DFT results

* 4H-SiC, Hg_Si center, 4H polytype, charge +1, spin 3/2, on the hexagonal site of Si, about C3v symmetry, nucleus: C with 4 Si at 1.88 to 1.89 Å, 2.87 Å from the atom with the most spin, mean of 6 alike: HSE06 isotropic ¹³C hyperfine coupling a 3.88 MHz, axial ¹³C hyperfine coupling b (A∥ = a + 2b) 2.12 MHz, net spin on the atom (in its Voronoi cell) 0.056 electrons, net s spin on the atom (in its PAW sphere) 0.003 electrons, net p spin on the atom (in its PAW sphere) 0.034 electrons
* C (Fd-3m), Ga on C's site, charge 0, spin 1/2, about C3v symmetry, nucleus: C with 4 C at 1.53 to 1.55 Å, 2.34 Å from the atom with the most spin, mean of 3 alike: PBEsol on HSE06 geometries isotropic ¹³C hyperfine coupling a 14.1 MHz, axial ¹³C hyperfine coupling b (A∥ = a + 2b) 4.87 MHz, net spin on the atom (in its Voronoi cell) 0.035 electrons